Simulation summary

According to DFT (PBEsol), HfZrTiN3 (I4mm, #107) has an electronic density of states near the Fermi level (within about 0.4 eV) of 0.361 states/eV per atom. According to DFT (PBEsol), an ultrathin sheet of SnPtSeS3 has a formation energy per atom of -0.43 eV per atom. According to DFT (PBE), Sc2Sb2SeTe5(010) surface (Cm, #8) (slab thickness = 6.0 Å) (remark: doubtful: it includes the strain energy of another functional's geometry) has a surface energy of 0.41 J/m^2. At the MS2 level, ordered Al0.5Ga0.5P (P-4m2, #115) shows a volume per atom of 20.6 Å^3/atom. At the r²SCAN+SOC level, Ga3PBi2(100) surface (Imm2, #44) (slab thickness = 6.4 Å) shows a WF of 4.52 eV. According to DFT (PBE), Zr3NbC4(11-20) surface (R-3m, #166) (slab thickness = 8.2 Å) has an average nearest-neighbor distance of 2.212 Å, a z_max − z_min of the slab's atomic positions of 6.495 Å and a separation of the closest pair of atoms of 2.085 Å. According to MACE-MPA-0 (machine-learned potential), BaPbSn2O6 (Pmm2, #25) has a G_H of 73.34 GPa, a Young's modulus E in the Hill approximation of 182.5 GPa and a frequency of the highest optical mode at Γ in the computed cell of 622.4 cm-1. According to optB86b-vdW, substitutional Hf on the Nb site (site 1 of 2) in Ta2Nb2AsP3 (C2, #5) (12.5% Hf doping) has an electronic density of states near the Fermi level (within about 0.4 eV) of 0.257 states/eV per atom. At the DFT (PBE) level, substitutional Mg on the Ti site in TiTa2NbC4 (R3m, #160) (site fraction 1/4) shows a unit-cell edge length a of 3.154 Å, a cell length c of 30.81 Å, a ⟨d_NN⟩ (dopant site, 6-fold coordination) of 2.260 Å and a relative change in mean atomic volume of 0.648 %. According to r2SCAN meta-GGA, Fe2CoNi2 (I4/mmm, #139) has an electronic density of states near the Fermi level (within about 0.2 eV) of 0.772 states/eV per atom, an electron spin polarization in an energy window around E_F of -64.00 % and a largest atomic spin magnetic moment of 2.838 μB. According to PBE+D3, an ultrathin sheet of BiSbSeTe2 (C2/m, #12) (1 ML) has a hole conductivity effective mass (directional harmonic mean) of 0.731 m₀. At the r2SCAN meta-GGA level, a neutral Bi vacancy (site 1 of 2) in monoclinic BaBiO3 (C2/m, #12) (pure-element reservoirs, 30-atom supercell) (remark: doubtful: it includes the strain energy of another functional's geometry) shows a formation enthalpy of 4.58 eV. According to PBE+D3(BJ), CdTeMoO6 (P-421m, #113) has an electron band mass of 1.61 m₀. At the HSE06@PBE level, the (110) surface of zinc-blende CdS (F-43m) (10.3 Å film) shows a calculated direct band gap of 2.423 eV. Measurements on bulk CdS (sphalerite, F-43m) find a band gap of 2.4 eV. At the revTPSS level, CsCNS(100) surface (Pnma, #62) (slab thickness = 11.9 Å) shows an E_vac − E_VBM of 5.58 eV. According to DFT-LDA, FeB-type TiSi (Pnma, #62) has a volume per atom of 14.2 Å^3/atom. At the DFT (PBE) level, Al3As2Sb (Imm2, #44) shows a unit-cell edge length a of 4.169 Å, a b-axis length of 12.51 Å, a cell length c of 5.895 Å, a density of 3.809 g/cm^3, an average nearest-neighbor distance of 2.515 Å and a mean bond length at the Sb site for 4-fold coordination of 2.665 Å. According to HSEsol, substitutional Zr on the Ti site in orthorhombic BaTiO3 (biaxial ε_∥ = +0.5% on (001), doping level 1/6) has a calculated largest gap near E_F of 3.833 eV and a calculated energy gap between occupied and unoccupied states of 3.833 eV. Experiment gives undoped BaTiO3 (tetragonal perovskite) a band gap of 3.2 eV (approximate value). At the DFT (PBE) level, a neutral In vacancy (site 1 of 2) in InAl2N3 (Cm, #8) (pure-element reservoirs, 36-atom supercell) shows a formation enthalpy of 5.45 eV. At the AM05 level, SrCo2As2(101) surface (I4/mmm, #139) (slab thickness = 7.5 Å) shows a magnetic moment of 0.00 Bohr magnetons per atom. At the optB88-vdW level, Hf2N2O(100) surface (C2/m, #12) (slab thickness = 4.4 Å) (remark: doubtful: it includes the strain energy of another functional's geometry) shows a surface energy of 2.18 J/m^2. At the SevenNet-l3i5 (machine-learned potential) level, ScYO3(100) surface (C2/m, #12) (slab thickness = 11.6 Å) shows a surface energy of 0.84 J/m^2. At the SevenNet-0+D3(BJ) (machine-learned potential) level, a neutral S vacancy (site 2 of 5) in ordered WS1.25Se0.75 (Pm, #6) (pure-element reservoirs, 24-atom supercell) shows a formation enthalpy of 3.76 eV. According to PET-OMAD-S (machine-learned potential), Se substituting for Te (3-fold site) in rhombohedral Sb2Te3 (R-3m) (1 in 21) (remark: doubtful: it includes the strain energy of another functional's geometry) has a ΔE_sub of -0.13 eV. At the LDA (VWN) level, IrPtSi2(010) surface (P21/m, #11) (slab thickness = 7.2 Å) shows an electronic density of states near the Fermi level (within about 0.2 eV) of 0.428 states/eV per atom. At the r2SCAN meta-GGA level, WMn (Cmm2, #35) (remark: doubtful: it includes the strain energy of another functional's geometry) shows a formation energy per atom of 0.27 eV per atom. According to DFT (PBEsol), HgTe(110) surface (F-43m, #216) (slab thickness = 11.8 Å) has a calculated direct band gap of 0.317 eV. Experiment gives bulk HgTe (F-43m) a band gap of 0.0 eV (300 K). At the PET-MAD-S 1.6 (machine-learned potential) level, a neutral P vacancy in Pt10AuAlP2 (Pmmm, #47) (pure-element reservoirs, 28-atom supercell) shows a formation enthalpy of 2.89 eV. According to DFT (PBEsol), Si substituting for P in TiPN3 (C2/c) (1 in 8) has a ⟨d_NN⟩ (dopant site, 4-fold coordination) of 1.743 Å. At the DFT (PBE) level, rutile VO2 (P42/mnm, #136) shows a formation energy per atom of -2.29 eV per atom. In the lab, it shows a formation enthalpy of -713 kJ/mol, or -2.46 eV/atom (tetragonal). At the MACE-MPA-0+D3(BJ) (machine-learned potential) level, the (010) surface of TaNbP2 (Pc) (4.7 Å film) shows a surface energy of 2.63 J/m^2. At the DFT (PBEsol) level, La2ScAlO6 (R-3) shows a frequency of the highest optical mode at Γ in the computed cell of 720.0 cm-1.